{"compound": "Ba4Pd4P3", "space_group": "R3", "method": "DFT-r2SCAN", "volume [Å³/atom]": 27.0}